crystal; symmetry; functional; ν of the strongest IR band [cm^-1]; absolute infrared intensity of the most intense band [km/mol]; total integrated IR intensity [km/mol]; ωLO,max [cm^-1]
PbSeO3; P21/m; DFT-r2SCAN; 716; 891; 3082; 814
Bi₂Sn₂Te₅; P-3m1; r²SCAN+rVV10 and r²SCAN; 46; 4719; 6979; 141
Cs₄F₁₀Mg₃; Cmce; DFT-r2SCAN; 473; 732; 3619; 544
BiCuS₃Sr; Cmcm; DFT-r2SCAN; 135; 877; 3162; 278
Ba₃C₃CoN₃; P6₃/m; DFT-r2SCAN; 1686; 8852; 11961; 1735
Mg₅O₆Zn; C2/m; DFT-r2SCAN; 384; 1939; 7250; 696
FeO₈Ta₂Zn₂; C2/c; r²SCAN+U and HSE06; 637; 1264; 11878; 847
B₃BrO₉Sr₅; C222₁; DFT-r2SCAN; 1195; 2846; 11558; 1354
Au₂BaS₄Si; I222; r²SCAN+rVV10 and r²SCAN; 478; 712; 2099; 520
LaMoN3; R3c; DFT-r2SCAN; 290; 6342; 16161; 824
3R-AgO₂Sc; -; DFT-r2SCAN; 344; 2228; 3255; 689
MgO₆SiTe; P-31c; DFT-r2SCAN; 596; 3045; 6348; 836